Computed values

Formula  Symmetry  Functional  Result  observed
RbNa2Nb3O9  P6mm  r²SCAN+rVV10  crystallographic density Dx 4.35 g/cc; ΔE vs. competing phases 66 meV atom⁻¹; cohesive energy 5.98 eV per atom  -
PbFCl-type BaHBr  -  DFT (r2SCAN)  crystallographic density Dx 4.73 g/cc; ΔE vs. competing phases -47 meV atom⁻¹; cohesive energy 3.57 eV per atom  density 4.69 g/cm³ (PbFCl type)
Cs3Sb2I7Br2  C2  DFT (r2SCAN)  crystallographic density Dx 4.31 g/cc; ΔE vs. competing phases 57 meV atom⁻¹; cohesive energy 2.38 eV per atom  -
Pd3CaSr2P3  P-62m  DFT (r2SCAN)  crystallographic density Dx 5.42 g/cc; ΔE vs. competing phases 12 meV atom⁻¹; cohesive energy 4.24 eV per atom; electronic density of states at the Fermi level N(EF) 0.42 per eV per atom  -
Hg2LaKSe4  P-3m1  r²SCAN+rVV10  crystallographic density Dx 6.10 g/cc; ΔE vs. competing phases 61 meV atom⁻¹; cohesive energy 3.29 eV per atom  -
RuThP  Pnma  DFT (r2SCAN)  crystallographic density Dx 10.57 g/cc; ΔE vs. competing phases 129 meV atom⁻¹; cohesive energy 6.25 eV per atom; electronic density of states at the Fermi level N(EF) 0.67 per eV per atom  -
InBa  Cmcm  DFT (r2SCAN)  crystallographic density Dx 5.74 g/cc; ΔE vs. competing phases -26 meV atom⁻¹; cohesive energy 2.80 eV per atom; electronic density of states at the Fermi level N(EF) 0.27 per eV per atom  -
ThNF  P-3m1  r²SCAN+rVV10  crystallographic density Dx 9.21 g/cc; ΔE vs. competing phases 64 meV atom⁻¹; cohesive energy 7.13 eV per atom  -